Relaxed structures from a DFT study of an adatom of Au on free-standing monolayer WS2 (2H) under 2% biaxial tension

They can include metastable forms and reference structures, such as a clean host or a free molecule. Learned potentials proposed many of the starting structures, and made any amorphous part.

A slab (AuS72W36, charge +2, net moment 1 μB), relaxed in r2SCAN+rVV10:
109
Lattice="19.4003 0 0 -9.7001 16.8011 0 0 0 19" pbc="T T F"
S -0.006 1.874 6.885
S 3.239 1.874 6.885
S 6.467 1.867 6.889
S 9.7 1.868 6.884
S 12.933 1.868 6.884
S 16.166 1.867 6.888
S -1.619 4.668 6.885
S 1.616 4.665 6.888
S 4.852 4.668 6.886
S 8.084 4.666 6.884
S 11.317 4.667 6.884
S 14.549 4.666 6.884
S -3.236 7.466 6.885
S -0.001 7.465 6.884
S 3.234 7.465 6.884
S 6.468 7.466 6.884
S 9.701 7.466 6.885
S 12.932 7.466 6.885
S -4.851 10.265 6.887
S -1.619 10.267 6.885
S 1.616 10.267 6.884
S 4.852 10.267 6.884
S 8.084 10.264 6.886
S 11.317 10.266 6.889
S -6.463 13.059 6.886
S -3.235 13.068 6.889
S -0.001 13.069 6.885
S 3.234 13.069 6.884
S 6.468 13.068 6.888
S 9.696 13.058 6.886
S -8.084 15.867 6.914
S -4.841 15.868 6.886
S -1.615 15.869 6.886
S 1.616 15.869 6.884
S 4.848 15.869 6.885
S 8.073 15.868 6.885
W 3.265 0.018 8.431
W 6.473 -0.001 8.431
W 9.701 0.002 8.425
W 12.932 0.002 8.425
W 16.16 -0.001 8.43
W 19.367 0.018 8.431
W -1.62 2.806 8.43
W 1.616 2.8 8.43
W 4.853 2.806 8.43
W 8.086 2.801 8.427
W 11.316 2.801 8.425
W 14.547 2.801 8.426
W -0.002 5.6 8.426
W 3.235 5.6 8.426
W 6.469 5.6 8.425
W 9.701 5.599 8.425
W 12.932 5.599 8.425
W 16.164 5.6 8.425
W -1.618 8.399 8.424
W 1.616 8.399 8.423
W 4.851 8.399 8.424
W 8.085 8.398 8.426
W 11.317 8.397 8.427
W 14.548 8.398 8.426
W -6.463 11.195 8.431
W -3.234 11.198 8.427
W -0.001 11.201 8.424
W 3.234 11.201 8.423
W 6.467 11.198 8.426
W 9.696 11.195 8.431
W -4.85 14.001 8.431
W -1.616 14.002 8.427
W 1.616 14.002 8.424
W 4.848 14.002 8.426
W 8.083 14 8.431
W 11.316 13.963 8.431
S -8.084 15.868 9.892
S -0.007 1.878 9.973
S 3.24 1.878 9.973
S 6.472 1.869 9.969
S 9.702 1.868 9.966
S 12.931 1.868 9.966
S 16.161 1.869 9.969
S -1.62 4.673 9.968
S 1.616 4.67 9.967
S 4.853 4.673 9.968
S 8.085 4.667 9.966
S 11.317 4.666 9.965
S 14.548 4.667 9.966
S -3.234 7.466 9.965
S -0.001 7.467 9.964
S 3.233 7.468 9.964
S 6.467 7.466 9.965
S 9.7 7.464 9.966
S 12.933 7.464 9.966
S -4.846 10.261 9.969
S -1.616 10.266 9.964
S 1.617 10.267 9.962
S 4.849 10.266 9.964
S 8.079 10.261 9.968
S 11.316 10.261 9.97
S -6.46 13.056 9.973
S -3.231 13.065 9.968
S 0.001 13.067 9.964
S 3.232 13.067 9.964
S 6.463 13.065 9.967
S 9.693 13.056 9.973
S -4.837 15.868 9.973
S -1.61 15.867 9.968
S 1.616 15.868 9.965
S 4.843 15.867 9.968
S 8.07 15.867 9.973
Au -8.086 15.867 12.116

A slab (AuS72W36, charge +1), relaxed in r2SCAN+rVV10:
109
Lattice="19.4003 0 0 -9.7001 16.8011 0 0 0 19" pbc="T T F"
S -0.005 1.879 6.89
S 3.24 1.879 6.89
S 6.47 1.868 6.896
S 9.702 1.868 6.893
S 12.933 1.868 6.893
S 16.165 1.868 6.897
S -1.619 4.671 6.894
S 1.617 4.67 6.895
S 4.853 4.671 6.894
S 8.086 4.667 6.893
S 11.317 4.667 6.893
S 14.549 4.667 6.893
S -3.234 7.467 6.892
S 0 7.468 6.892
S 3.234 7.468 6.892
S 6.468 7.467 6.892
S 9.701 7.465 6.893
S 12.933 7.465 6.893
S -4.847 10.263 6.894
S -1.615 10.266 6.892
S 1.617 10.267 6.891
S 4.85 10.267 6.892
S 8.082 10.263 6.894
S 11.317 10.264 6.896
S -6.459 13.056 6.89
S -3.23 13.066 6.895
S 0.002 13.067 6.892
S 3.233 13.067 6.892
S 6.465 13.066 6.895
S 9.693 13.056 6.89
S -8.083 15.868 6.905
S -4.836 15.867 6.889
S -1.611 15.868 6.894
S 1.617 15.868 6.893
S 4.846 15.868 6.894
S 8.071 15.867 6.891
W 3.264 0.017 8.431
W 9.703 0.002 8.436
W 12.931 0.002 8.436
W 19.371 0.017 8.432
W -1.618 2.807 8.439
W 1.617 2.803 8.437
W 4.853 2.808 8.438
W 8.087 2.802 8.437
W 11.317 2.801 8.436
W 14.548 2.802 8.437
W -3.236 5.602 8.436
W -0.001 5.603 8.436
W 3.235 5.603 8.436
W 6.47 5.602 8.435
W 9.701 5.6 8.436
W 12.933 5.6 8.436
W -4.85 8.397 8.436
W -1.616 8.4 8.435
W 1.617 8.401 8.434
W 4.851 8.4 8.435
W 8.084 8.397 8.436
W 11.317 8.397 8.437
W -6.461 11.195 8.438
W -3.231 11.198 8.435
W 0.001 11.2 8.434
W 3.234 11.2 8.434
W 6.465 11.198 8.436
W 9.695 11.195 8.438
W -4.847 13.999 8.436
W -1.613 14.001 8.435
W 1.617 14.001 8.435
W 4.847 14.001 8.436
W 8.082 13.999 8.437
W 11.317 13.966 8.431
W -3.225 16.799 8.438
W 6.46 16.799 8.439
S -8.082 15.867 9.881
S -0.005 1.877 9.978
S 3.24 1.876 9.977
S 6.472 1.869 9.978
S 9.703 1.868 9.979
S 12.932 1.868 9.979
S 16.163 1.87 9.979
S -1.619 4.675 9.979
S 1.617 4.672 9.977
S 4.853 4.674 9.978
S 8.086 4.668 9.979
S 11.317 4.667 9.978
S 14.549 4.668 9.979
S -3.233 7.467 9.978
S 0.001 7.47 9.977
S 3.234 7.47 9.977
S 6.467 7.467 9.978
S 9.7 7.465 9.979
S 12.934 7.465 9.979
S -4.844 10.261 9.978
S -1.614 10.266 9.977
S 1.617 10.267 9.976
S 4.848 10.266 9.977
S 8.079 10.261 9.978
S 11.317 10.262 9.978
S -6.46 13.058 9.977
S -3.228 13.065 9.977
S 0.003 13.066 9.977
S 3.232 13.066 9.977
S 6.463 13.065 9.977
S 9.695 13.058 9.977
S -4.838 15.868 9.976
S -1.608 15.866 9.978
S 1.617 15.867 9.978
S 4.843 15.866 9.979
S 8.073 15.867 9.977
Au -8.075 15.869 12.111

A slab (AuS72W36, charge +1), relaxed in r2SCAN+rVV10:
109
Lattice="19.4003 0 0 -9.7001 16.8011 0 0 0 19" pbc="T T F"
S 0 1.878 7.105
S 3.241 1.87 7.1
S 6.469 1.867 7.097
S 9.701 1.867 7.094
S 12.932 1.868 7.098
S 16.161 1.87 7.101
S -1.62 4.669 7.101
S 1.62 4.669 7.1
S 4.853 4.667 7.096
S 8.085 4.667 7.092
S 11.317 4.667 7.093
S 14.548 4.667 7.098
S -3.234 7.468 7.095
S 0 7.467 7.096
S 3.235 7.468 7.093
S 6.469 7.466 7.092
S 9.701 7.466 7.093
S 12.933 7.466 7.094
S -4.85 10.266 7.096
S -1.617 10.267 7.094
S 1.617 10.267 7.094
S 4.85 10.266 7.095
S 8.084 10.265 7.098
S 11.317 10.265 7.099
S -6.465 13.063 7.102
S -3.233 13.067 7.098
S 0 13.068 7.095
S 3.234 13.068 7.097
S 6.466 13.064 7.101
S 9.701 13.059 7.102
S -8.072 15.86 7.106
S -4.846 15.868 7.102
S -1.615 15.867 7.096
S 1.617 15.868 7.096
S 4.848 15.869 7.102
S 8.074 15.861 7.106
W 0 -0.002 8.617
W 3.249 0.006 8.649
W 6.473 0 8.641
W 9.701 0.001 8.637
W 12.929 0 8.641
W 16.155 0.005 8.649
W 1.629 2.809 8.648
W 4.857 2.803 8.642
W 8.086 2.801 8.637
W 11.315 2.802 8.637
W 14.545 2.803 8.644
W 17.772 2.81 8.649
W -3.236 5.604 8.64
W 0 5.603 8.641
W 3.237 5.605 8.638
W 6.47 5.601 8.636
W 9.701 5.6 8.635
W 12.931 5.601 8.637
W -1.617 8.402 8.637
W 1.618 8.402 8.636
W 4.852 8.399 8.635
W 8.084 8.397 8.637
W 11.316 8.397 8.637
W 14.549 8.399 8.637
W -6.464 11.195 8.642
W -3.232 11.199 8.639
W 0 11.2 8.637
W 3.233 11.199 8.637
W 6.465 11.196 8.64
W 9.7 11.193 8.644
W -4.847 13.999 8.644
W -1.615 14.001 8.638
W 1.616 14.001 8.638
W 4.848 13.999 8.642
W 8.082 13.987 8.649
W 11.32 13.984 8.65
S 0.002 1.888 10.174
S 3.245 1.873 10.184
S 6.475 1.868 10.182
S 9.701 1.868 10.18
S 12.926 1.868 10.182
S 16.157 1.873 10.184
S -1.621 4.681 10.185
S 1.623 4.681 10.184
S 4.856 4.674 10.18
S 8.086 4.668 10.179
S 11.315 4.668 10.179
S 14.545 4.673 10.182
S -3.235 7.471 10.18
S 0.001 7.472 10.18
S 3.236 7.471 10.179
S 6.468 7.466 10.178
S 9.7 7.464 10.179
S 12.932 7.466 10.18
S -4.847 10.262 10.181
S -1.615 10.267 10.18
S 1.616 10.267 10.179
S 4.847 10.263 10.179
S 8.08 10.259 10.182
S 11.319 10.259 10.183
S -6.456 13.055 10.187
S -3.228 13.064 10.183
S 0.001 13.066 10.18
S 3.229 13.064 10.181
S 6.457 13.055 10.186
S 9.7 13.055 10.185
S -8.062 15.855 10.174
S -4.834 15.865 10.186
S -1.611 15.867 10.181
S 1.613 15.867 10.181
S 4.836 15.865 10.185
S 8.066 15.856 10.176
Au 0.03 -0.001 11.908

A slab (AuS72W36, net moment 1 μB), relaxed in r2SCAN+rVV10:
109
Lattice="19.4003 0 0 -9.7001 16.8011 0 0 0 19" pbc="T T F"
S -0.002 1.871 6.818
S 3.236 1.871 6.818
S 6.468 1.867 6.823
S 9.701 1.866 6.824
S 12.933 1.867 6.823
S 16.166 1.868 6.823
S -1.617 4.669 6.822
S 1.616 4.667 6.823
S 4.851 4.669 6.822
S 8.084 4.667 6.823
S 11.317 4.667 6.823
S 14.55 4.667 6.823
S -3.233 7.468 6.823
S 0 7.468 6.824
S 3.233 7.467 6.823
S 6.466 7.467 6.823
S 9.7 7.466 6.823
S 12.934 7.467 6.823
S -4.849 10.266 6.823
S -1.617 10.268 6.824
S 1.616 10.268 6.824
S 4.849 10.267 6.823
S 8.082 10.266 6.822
S 11.317 10.266 6.822
S -6.464 13.064 6.819
S -3.233 13.068 6.824
S 0 13.068 6.825
S 3.233 13.067 6.824
S 6.466 13.068 6.823
S 9.698 13.063 6.818
S -8.083 15.867 6.816
S -4.846 15.867 6.819
S -1.615 15.867 6.824
S 1.617 15.867 6.824
S 4.848 15.867 6.823
S 8.078 15.867 6.818
W 3.24 0.004 8.356
W 6.468 0 8.364
W 9.7 0 8.366
W 12.933 0 8.366
W 16.165 0 8.364
W 19.393 0.004 8.355
W -1.617 2.802 8.364
W 1.617 2.798 8.364
W 4.851 2.802 8.363
W 8.084 2.8 8.365
W 11.317 2.8 8.365
W 14.55 2.801 8.365
W -3.234 5.601 8.365
W 0 5.6 8.365
W 3.234 5.6 8.365
W 6.467 5.6 8.364
W 9.7 5.6 8.365
W 12.934 5.6 8.365
W -4.85 8.4 8.365
W -1.617 8.401 8.366
W 1.616 8.401 8.365
W 4.85 8.4 8.365
W 8.083 8.4 8.364
W 11.317 8.4 8.364
W -6.466 11.199 8.364
W -3.234 11.201 8.366
W 0 11.201 8.366
W 3.233 11.201 8.366
W 6.467 11.2 8.365
W 9.699 11.199 8.363
W -4.851 14.001 8.364
W -1.617 14.001 8.366
W 1.617 14.001 8.366
W 4.85 14.001 8.365
W 8.084 14.002 8.364
W 11.317 13.993 8.356
S -0.001 1.866 9.906
S 3.235 1.866 9.906
S 6.467 1.867 9.906
S 9.7 1.867 9.907
S 12.934 1.867 9.907
S 16.167 1.867 9.906
S -1.617 4.667 9.907
S 1.617 4.665 9.906
S 4.85 4.668 9.906
S 8.084 4.667 9.907
S 11.317 4.667 9.907
S 14.55 4.667 9.907
S -3.234 7.467 9.907
S 0 7.467 9.907
S 3.233 7.467 9.907
S 6.467 7.467 9.906
S 9.7 7.467 9.906
S 12.933 7.467 9.907
S -4.851 10.267 9.907
S -1.617 10.268 9.908
S 1.617 10.267 9.907
S 4.85 10.267 9.907
S 8.083 10.267 9.906
S 11.316 10.267 9.906
S -6.468 13.067 9.906
S -3.235 13.069 9.907
S 0 13.068 9.908
S 3.234 13.067 9.908
S 6.468 13.068 9.906
S 9.701 13.067 9.906
S -8.083 15.868 9.87
S -4.851 15.869 9.907
S -1.617 15.868 9.908
S 1.617 15.868 9.908
S 4.85 15.868 9.907
S 8.083 15.869 9.906
Au -8.074 15.886 12.184

A slab (AuS72W36, net moment 1 μB), relaxed in r2SCAN+rVV10:
109
Lattice="19.4003 0 0 -9.7001 16.8011 0 0 0 19" pbc="T T F"
S 0.001 1.868 6.817
S 3.239 1.868 6.817
S 6.471 1.864 6.822
S 9.704 1.863 6.823
S 12.936 1.863 6.822
S 16.168 1.864 6.822
S -1.614 4.665 6.822
S 1.62 4.664 6.822
S 4.854 4.665 6.822
S 8.087 4.664 6.823
S 11.32 4.664 6.823
S 14.553 4.664 6.822
S -3.23 7.464 6.823
S 0.003 7.464 6.823
S 3.236 7.464 6.823
S 6.47 7.464 6.823
S 9.703 7.463 6.823
S 12.937 7.463 6.823
S -4.846 10.263 6.822
S -1.613 10.264 6.823
S 1.62 10.264 6.824
S 4.853 10.264 6.823
S 8.086 10.262 6.822
S 11.32 10.262 6.822
S -6.461 13.06 6.817
S -3.23 13.064 6.823
S 0.003 13.064 6.823
S 3.236 13.064 6.823
S 6.47 13.064 6.823
S 9.701 13.06 6.817
S -8.08 15.864 6.814
S -4.842 15.864 6.817
S -1.612 15.864 6.822
S 1.62 15.864 6.823
S 4.851 15.864 6.822
S 8.082 15.864 6.817
W 3.243 0.001 8.354
W 19.397 0.001 8.354
W -1.614 2.799 8.362
W 1.62 2.795 8.362
W 4.854 2.798 8.362
W 8.087 2.797 8.364
W 11.32 2.797 8.365
W 14.553 2.797 8.364
W -3.231 5.597 8.364
W 0.003 5.597 8.364
W 3.237 5.597 8.364
W 6.47 5.597 8.364
W 9.703 5.597 8.365
W 12.937 5.597 8.365
W -4.847 8.397 8.365
W -1.613 8.397 8.365
W 1.62 8.397 8.365
W 4.853 8.397 8.365
W 8.087 8.397 8.365
W 11.32 8.396 8.364
W -6.463 11.196 8.363
W -3.23 11.197 8.365
W 0.003 11.197 8.365
W 3.237 11.197 8.365
W 6.47 11.197 8.364
W 9.702 11.196 8.363
W -4.848 13.998 8.363
W -1.613 13.998 8.365
W 1.62 13.997 8.365
W 4.853 13.998 8.364
W 8.088 13.998 8.362
W 11.32 13.99 8.355
W -3.228 16.798 8.363
W 0.003 16.798 8.365
W 3.236 16.798 8.364
W 6.468 16.798 8.362
S 0.002 1.863 9.904
S 3.238 1.863 9.904
S 6.47 1.864 9.905
S 9.703 1.863 9.906
S 12.937 1.863 9.906
S 16.17 1.864 9.905
S -1.614 4.664 9.906
S 1.62 4.662 9.905
S 4.853 4.664 9.906
S 8.087 4.663 9.906
S 11.32 4.663 9.906
S 14.553 4.663 9.906
S -3.23 7.464 9.907
S 0.003 7.463 9.907
S 3.236 7.463 9.907
S 6.47 7.464 9.907
S 9.703 7.464 9.907
S 12.937 7.464 9.907
S -4.847 10.264 9.906
S -1.614 10.264 9.907
S 1.62 10.264 9.907
S 4.854 10.264 9.907
S 8.087 10.264 9.906
S 11.32 10.264 9.905
S -6.465 13.064 9.905
S -3.232 13.065 9.905
S 0.003 13.064 9.907
S 3.237 13.064 9.907
S 6.472 13.065 9.905
S 9.704 13.064 9.905
S -8.08 15.865 9.869
S -4.847 15.866 9.905
S -1.613 15.864 9.906
S 1.62 15.864 9.907
S 4.853 15.864 9.906
S 8.087 15.866 9.904
Au -8.073 15.883 12.186

A slab (AuS72W36, net moment 1 μB), relaxed in r2SCAN+rVV10:
109
Lattice="19.4003 0 0 -9.7001 16.8011 0 0 0 19" pbc="T T F"
S -0.001 1.885 6.822
S 3.233 1.884 6.823
S 6.468 1.885 6.822
S 9.701 1.884 6.823
S 12.934 1.883 6.823
S 16.167 1.884 6.823
S -1.616 4.684 6.823
S 1.617 4.684 6.823
S 4.85 4.684 6.823
S 8.083 4.684 6.823
S 11.317 4.683 6.823
S 14.55 4.683 6.823
S -3.232 7.482 6.822
S 0 7.483 6.823
S 3.233 7.484 6.824
S 6.466 7.483 6.823
S 9.699 7.482 6.822
S 12.934 7.482 6.822
S -4.847 10.28 6.817
S -1.616 10.284 6.823
S 1.617 10.284 6.823
S 4.85 10.284 6.823
S 8.083 10.284 6.823
S 11.314 10.28 6.817
S -6.467 13.084 6.814
S -3.228 13.084 6.817
S 0.002 13.084 6.822
S 3.233 13.084 6.823
S 6.465 13.084 6.822
S 9.695 13.084 6.817
S -8.086 15.888 6.817
S -4.848 15.888 6.817
S -1.615 15.885 6.822
S 1.617 15.884 6.823
S 4.85 15.884 6.823
S 8.082 15.885 6.822
W -0.001 0.018 8.363
W 3.233 0.015 8.362
W 6.468 0.018 8.363
W 9.701 0.017 8.364
W 12.934 0.016 8.365
W 16.166 0.017 8.364
W -1.617 2.817 8.365
W 1.616 2.817 8.365
W 4.85 2.817 8.365
W 8.084 2.817 8.365
W 11.317 2.817 8.365
W 14.55 2.817 8.365
W -3.233 5.616 8.365
W 0 5.617 8.365
W 3.233 5.617 8.365
W 6.467 5.617 8.365
W 9.7 5.616 8.365
W 12.934 5.616 8.364
W -4.849 8.415 8.363
W -1.617 8.417 8.365
W 1.617 8.417 8.365
W 4.85 8.417 8.365
W 8.084 8.417 8.365
W 11.316 8.415 8.363
W -6.467 11.209 8.354
W -3.235 11.218 8.362
W 0 11.217 8.365
W 3.233 11.217 8.365
W 6.467 11.217 8.365
W 9.702 11.218 8.362
W -8.09 14.021 8.355
W -4.843 14.021 8.355
W -1.615 14.017 8.363
W 1.617 14.017 8.365
W 4.85 14.017 8.365
W 8.082 14.017 8.363
S 0 1.883 9.906
S 3.233 1.881 9.905
S 6.467 1.883 9.906
S 9.7 1.883 9.907
S 12.934 1.883 9.907
S 16.167 1.883 9.907
S -1.617 4.683 9.907
S 1.617 4.683 9.907
S 4.85 4.683 9.907
S 8.084 4.683 9.907
S 11.317 4.683 9.907
S 14.55 4.683 9.907
S -3.233 7.483 9.906
S 0 7.484 9.907
S 3.233 7.484 9.907
S 6.467 7.484 9.907
S 9.7 7.483 9.906
S 12.934 7.483 9.905
S -4.851 10.283 9.905
S -1.618 10.285 9.905
S 1.616 10.284 9.907
S 4.85 10.284 9.907
S 8.085 10.285 9.905
S 11.318 10.283 9.905
S -6.467 13.083 9.869
S -3.233 13.085 9.905
S 0 13.084 9.906
S 3.233 13.084 9.907
S 6.467 13.084 9.906
S 9.7 13.085 9.905
S -8.084 15.883 9.905
S -4.849 15.883 9.905
S -1.616 15.884 9.905
S 1.617 15.884 9.907
S 4.85 15.884 9.907
S 8.083 15.884 9.905
Au -6.467 13.058 12.186

A slab (AuS72W36, charge +1), relaxed in HSE06:
109
Lattice="19.3326 0 0 -9.6663 16.7425 0 0 0 19" pbc="T T F"
S -0.004 1.867 6.873
S 3.228 1.868 6.872
S 6.445 1.861 6.871
S 9.667 1.861 6.863
S 12.889 1.861 6.863
S 16.11 1.861 6.871
S 1.612 4.65 6.87
S 8.057 4.65 6.863
S -1.612 4.652 6.867
S 4.836 4.652 6.867
S 11.278 4.65 6.862
S 14.499 4.65 6.863
S -3.223 7.441 6.863
S 0 7.441 6.862
S 3.223 7.44 6.862
S 6.446 7.44 6.862
S 9.668 7.44 6.863
S 12.888 7.44 6.863
S -4.833 10.229 6.867
S -1.612 10.231 6.862
S 1.611 10.231 6.86
S 4.834 10.231 6.862
S 8.055 10.228 6.867
S 11.277 10.23 6.871
S -6.44 13.013 6.872
S -3.222 13.022 6.87
S 0 13.022 6.862
S 3.222 13.022 6.862
S 6.445 13.022 6.869
S 9.662 13.013 6.872
S -8.055 15.812 6.899
S -4.824 15.813 6.872
S -1.608 15.813 6.867
S 1.611 15.813 6.863
S 4.831 15.813 6.867
S 8.047 15.812 6.873
W 3.25 0.017 8.415
W 6.452 -0.001 8.41
W 9.669 0.001 8.402
W 12.886 0.001 8.402
W 16.103 -0.001 8.41
W 19.304 0.016 8.415
W -1.613 2.798 8.41
W 1.612 2.793 8.412
W 4.837 2.798 8.41
W 8.059 2.792 8.404
W 11.278 2.791 8.4
W 14.497 2.792 8.404
W -3.224 5.582 8.402
W -0.001 5.584 8.403
W 3.224 5.584 8.403
W 6.448 5.582 8.402
W 9.668 5.58 8.4
W 12.888 5.58 8.4
W -4.833 8.368 8.402
W -1.611 8.371 8.4
W 1.612 8.371 8.399
W 4.834 8.371 8.4
W 8.056 8.368 8.402
W 11.278 8.368 8.404
W -6.439 11.155 8.41
W -3.22 11.159 8.404
W 0.001 11.161 8.399
W 3.222 11.161 8.398
W 6.443 11.158 8.403
W 9.661 11.155 8.41
W 8.053 13.95 8.412
W 11.277 13.918 8.414
W -4.83 13.95 8.411
W -1.607 13.951 8.403
W 1.611 13.952 8.4
W 4.83 13.951 8.403
S -0.007 1.876 9.949
S 3.23 1.876 9.949
S 6.452 1.864 9.944
S 9.67 1.861 9.94
S 12.886 1.861 9.94
S 16.104 1.864 9.945
S -1.614 4.661 9.943
S 1.612 4.659 9.943
S 4.838 4.661 9.943
S 8.059 4.652 9.94
S 11.278 4.65 9.938
S 14.497 4.653 9.94
S -3.221 7.441 9.939
S 0.001 7.445 9.938
S 3.222 7.445 9.938
S 6.444 7.441 9.939
S 9.666 7.437 9.94
S 12.889 7.438 9.94
S -4.826 10.223 9.943
S -1.607 10.23 9.938
S 1.611 10.231 9.936
S 4.83 10.229 9.938
S 8.049 10.223 9.943
S 11.277 10.222 9.945
S -6.435 13.008 9.949
S -3.214 13.018 9.943
S 0.004 13.019 9.938
S 3.219 13.019 9.938
S 6.437 13.017 9.943
S 9.657 13.007 9.949
S -8.055 15.812 9.88
S -4.816 15.811 9.948
S -1.6 15.81 9.942
S 1.612 15.811 9.939
S 4.823 15.81 9.942
S 8.038 15.81 9.949
Au -8.06 15.832 12.14

A slab (AuS72W36, charge +1), relaxed in HSE06:
109
Lattice="19.3326 0 0 -9.6663 16.7425 0 0 0 19" pbc="T T F"
S -0.02 1.868 7.019
S 3.223 1.86 7.008
S 6.439 1.856 7.012
S 9.659 1.856 7.01
S 12.879 1.857 7.013
S 16.099 1.862 7.019
S -1.626 4.645 7.023
S 4.827 4.647 7.012
S 8.049 4.646 7.011
S 11.269 4.646 7.013
S 14.489 4.646 7.018
S 1.602 4.653 7.012
S -3.233 7.435 7.017
S -0.011 7.435 7.014
S 3.214 7.437 7.01
S 6.437 7.436 7.01
S 9.659 7.435 7.013
S 12.879 7.435 7.016
S -4.843 10.223 7.017
S -1.622 10.224 7.012
S 1.601 10.225 7.009
S 4.825 10.225 7.009
S 8.048 10.223 7.013
S 11.269 10.224 7.018
S -6.456 13.01 7.022
S -3.233 13.014 7.014
S -0.01 13.015 7.009
S 3.212 13.015 7.007
S 6.435 13.013 7.01
S 9.663 13.01 7.019
S -8.058 15.79 7.018
S -4.835 15.802 7.012
S -1.618 15.806 7.01
S 1.602 15.807 7.009
S 4.821 15.807 7.01
S 8.034 15.799 7.001
W 3.224 0 8.546
W 1.613 2.791 8.546
W 8.049 2.786 8.549
W 11.267 2.786 8.55
W 3.214 5.579 8.549
W 6.438 5.577 8.549
W 1.603 8.367 8.548
W 4.825 8.366 8.547
W 8.047 8.364 8.55
W -0.009 11.156 8.548
W 3.213 11.156 8.546
W 6.435 11.153 8.548
W -1.618 13.946 8.548
W 1.602 13.946 8.546
W 4.822 13.945 8.545
W 8.043 13.944 8.549
W -3.227 16.735 8.549
W -0.008 16.737 8.547
W 3.211 16.737 8.548
W 6.432 16.734 8.549
W 9.647 16.73 8.527
W 4.832 2.789 8.553
W 14.485 2.785 8.556
W 17.697 2.794 8.568
W -0.009 5.577 8.555
W 9.658 5.575 8.55
W 12.878 5.575 8.554
W 16.098 5.579 8.558
W -1.621 8.366 8.552
W 11.268 8.364 8.554
W 14.489 8.364 8.554
W -3.231 11.154 8.552
W 9.655 11.151 8.555
W 12.881 11.151 8.558
W -4.841 13.945 8.555
W 11.268 13.928 8.568
S 0.011 1.842 10.07
S 16.087 1.849 10.092
S 3.215 1.855 10.08
S 6.443 1.854 10.086
S 9.658 1.854 10.086
S 12.873 1.852 10.089
S 8.048 4.645 10.088
S 11.266 4.644 10.089
S 14.485 4.646 10.094
S -1.624 4.659 10.096
S 1.607 4.652 10.087
S 4.828 4.652 10.086
S -3.232 7.44 10.093
S -0.007 7.44 10.089
S 3.215 7.44 10.086
S 6.435 7.436 10.087
S 9.656 7.433 10.089
S 12.878 7.434 10.092
S -4.838 10.222 10.092
S -1.618 10.227 10.088
S 1.603 10.227 10.085
S 4.823 10.226 10.085
S 8.041 10.221 10.089
S 11.267 10.22 10.094
S -6.443 13.006 10.095
S -3.226 13.015 10.089
S -0.007 13.016 10.085
S 3.212 13.015 10.083
S 6.43 13.013 10.084
S 9.645 13.006 10.092
S -8.064 15.829 10.071
S -4.833 15.807 10.087
S -1.615 15.805 10.086
S 1.601 15.805 10.085
S 4.819 15.803 10.084
S 8.043 15.804 10.078
Au 1.049 0.612 11.999

A slab (AuS72W36, net moment 1 μB), relaxed in HSE06:
109
Lattice="19.3326 0 0 -9.6663 16.7425 0 0 0 19" pbc="T T F"
S -0.001 1.86 6.77
S 3.223 1.86 6.77
S 6.445 1.86 6.768
S 9.667 1.86 6.767
S 12.889 1.86 6.767
S 16.111 1.861 6.768
S 1.611 4.649 6.769
S -1.611 4.651 6.768
S 4.834 4.651 6.768
S 8.056 4.65 6.767
S 11.278 4.65 6.767
S 14.5 4.651 6.767
S -3.222 7.441 6.767
S 0 7.441 6.767
S 3.222 7.441 6.767
S 6.444 7.441 6.767
S 9.666 7.44 6.767
S 12.888 7.441 6.767
S -4.833 10.232 6.768
S -1.611 10.232 6.768
S 1.611 10.232 6.767
S 4.833 10.231 6.767
S 8.055 10.231 6.768
S 11.277 10.231 6.768
S -6.445 13.021 6.77
S -3.223 13.023 6.769
S 0 13.022 6.768
S 3.222 13.022 6.767
S 6.445 13.022 6.769
S 9.667 13.021 6.77
S -8.055 15.812 6.773
S -4.833 15.813 6.77
S -1.61 15.812 6.768
S 1.611 15.812 6.767
S 4.833 15.812 6.768
S 8.055 15.813 6.77
W 3.225 0.002 8.308
W 6.446 0.001 8.306
W 9.667 0 8.305
W 12.888 0 8.305
W 16.109 0.001 8.306
W 19.329 0.001 8.308
W -1.612 2.792 8.306
W 1.612 2.79 8.307
W 4.835 2.792 8.305
W 8.056 2.79 8.305
W 11.278 2.79 8.304
W 14.499 2.791 8.305
W -3.222 5.582 8.304
W 0 5.581 8.305
W 3.223 5.581 8.305
W 6.445 5.581 8.304
W 9.667 5.58 8.304
W 12.889 5.581 8.304
W -4.833 8.371 8.304
W -1.611 8.371 8.304
W 1.611 8.371 8.304
W 4.833 8.371 8.304
W 8.055 8.37 8.304
W 11.277 8.37 8.304
W -6.445 11.16 8.305
W -3.222 11.162 8.305
W 0 11.162 8.305
W 3.222 11.162 8.304
W 6.444 11.161 8.305
W 9.666 11.159 8.305
W 11.277 13.948 8.308
W -4.834 13.952 8.307
W -1.611 13.952 8.305
W 1.611 13.952 8.305
W 4.833 13.952 8.305
W 8.055 13.952 8.307
S -0.002 1.864 9.845
S 3.225 1.864 9.846
S 6.446 1.861 9.843
S 9.667 1.86 9.842
S 12.889 1.861 9.842
S 16.109 1.861 9.843
S -1.612 4.652 9.842
S 1.611 4.652 9.843
S 4.834 4.652 9.842
S 8.056 4.651 9.841
S 11.278 4.651 9.841
S 14.499 4.651 9.841
S -3.222 7.441 9.842
S 0 7.441 9.842
S 3.222 7.441 9.841
S 6.444 7.441 9.841
S 9.666 7.44 9.841
S 12.888 7.441 9.841
S -4.833 10.23 9.842
S -1.611 10.232 9.842
S 1.611 10.231 9.841
S 4.833 10.231 9.841
S 8.054 10.23 9.842
S 11.277 10.229 9.842
S -6.442 13.018 9.846
S -3.221 13.022 9.843
S 0.001 13.022 9.842
S 3.222 13.022 9.842
S 6.443 13.021 9.843
S 9.664 13.017 9.846
S -8.055 15.812 9.835
S -4.829 15.812 9.846
S -1.609 15.812 9.842
S 1.611 15.812 9.842
S 4.832 15.812 9.842
S 8.051 15.812 9.845
Au -8.047 15.83 12.233
